compound, symmetry, case, functional, remark, V/N [A^3/atom]
BaPbI, No. 166, -, rVV10, -, 44.1
TaNi5, No. 65, -1.5% biaxial strain in the (001) plane, GGA-PBEsol, -, 11.2
InGa3AsSb3, No. 8, at 6 GPa, GGA-PBEsol, -, 21.0
Ga4B2As3Sb3, No. 156, -, HSE, -, 22.7
NiPtCu2, No. 12, -, r²SCAN, -, 12.5
CsI2, C2/m, +2% biaxial strain in the (100) plane, PET-OMAD-S (machine-learned potential), -, 52.8
LuHfNO2, No. 24, -, r²SCAN, -, 12.7
Li2TlP, No. 225, -, r2SCAN+D3(BJ), -, 17.4
Sc3SeS, No. 10, -, vdW-DF3-opt2, -, 20.3
Cd3Hg2ZnS6, No. 156, -, MS0, -, 24.8
MgZn3S2Te2, No. 38, -, PBEsol+D3(BJ), -, 23.5
TeSe2, C2, +1.6% uniaxial strain along [010], optPBE-vdW, doubtful: it relaxed to a cell whose proportions differ from the given one's by over 8%, 30.2
PdAuZn, No. 107, -, GGA-PBEsol, -, 14.9
Ge4Se3Te, No. 65, -, LDA, -, 22.1
Na4H4TeSSe2, No. 8, -, PET-OMat-S+D3(BJ) (machine-learned potential), -, 19.0
Hf2ZnN, No. 194, -, r2SCAN+SOC, -, 15.5